DFT results

Compound & Symmetry & System & Functional & Remark & Ordering energy by a learned potential's cluster expansion, scaled to DFT [meV per atom] \\
\hline
NiCu4Zn & C2 & pair: Cu Zn & PET-OMATPES, in a cluster expansion on structures that the potential relaxed and DFT didn't & not scaled to DFT & 17 \\